We ran DFT (PBEsol) on Cd3MgS2Se2 in P3m1, #156 (remark: without LO-TO splitting) and found that its highest phonon wavenumber at q = 0 (without LO–TO splitting) is 304 1/cm.
When AsIn5N2Sb2 in R3m, #160 is calculated with DFT (PBEsol) (remark: without LO-TO splitting), the highest phonon wavenumber at q = 0 (without LO–TO splitting) is 505 1/cm.